First-principles data

When the Ti-Au-Al compound TiAuAl [F-43m, #216] is calculated with MACE-MPA-0 (machine-learned potential), the bulk modulus K is 108 GPa. When 2H graphite (C) (+1% uniaxial strain along [1-100]) is calculated with rVV10 (remark: without LO-TO splitting), the top zone-centre optical mode is 1554 1/cm. Measurements on unstrained C (graphite, P63/mmc) find a highest zone-centre phonon of 1588 cm⁻¹ (E1u infrared-active mode, infrared spectroscopy). We ran DFT-r2SCAN on VMoN2 [Amm2] and found that its formation energy from the elements is -0.91 eV atom⁻¹. When ZnAlSbTe [R3m, #160] (+2% uniaxial strain along [1-100]) is calculated with DFT-PBEsol, the calculated lowest direct band-gap energy E_dir is 0.981 eV. We ran r2SCAN+D3(BJ) on Zn2F3I [Cm, #8] and found that its V/N is 21.7 Å^3/atom. When NbMoCN [R3m, #160] (on the lattice of NbZrCN) is calculated with DFT-HSE06 (remark: without LO-TO splitting), the top zone-centre optical mode is 640 1/cm. When WZr3Se4Te4 [P3m1] (on the lattice of WMo3Se4Te4) is calculated with DFT-HSE06, the calculated bandgap is 0.00 eV. We ran PET-MAD-S 1.6 (machine-learned potential) on HgMg2S2Te [P3m1, #156] and found that its G_Hill is 16.80 GPa, its modulus of elasticity (Hill average) is 45.18 GPa, its single-crystal elastic constant C11 is 72.68 GPa, its single-crystal elastic constant C12 is 39.89 GPa, its single-crystal elastic constant C13 is 32.60 GPa and its single-crystal elastic constant C33 is 80.65 GPa. We ran r2SCAN+D4 on the barium thallium indium arsenide Ba4Tl3InAs4 [Cm, #8] (remark: doubtful) and found that its effective mass of electrons is 0.72 mₑ. When the zirconium titanium bismuth antimonide Zr3TiBi2Sb2 [P3m1, #156] is calculated with DFT (LDA), the calculated bandgap is 0.00 eV. When the copper indium telluride CuInTe2 [I-42d, #122] (-1.5% biaxial strain in the (110) plane, other dimensions held) is calculated with DFT-r2SCAN, the lowest ω_opt(Γ) (< 0 if imaginary) is 48.37 1/cm. When the yttrium osmium silver carbide Y2OsAgC [P4/mmm, #123] is calculated with DFT-HSE06, the density of electronic states g(E) within roughly 0.2 eV on either side of the Fermi level is 0.348 states/eV per atom, the G_Hill is 66.47 GPa, the modulus of elasticity (Hill average) is 169.3 GPa, the single-crystal elastic constant C11 is 226.6 GPa, the single-crystal elastic constant C12 is 28.79 GPa and the single-crystal elastic constant C13 is 52.96 GPa.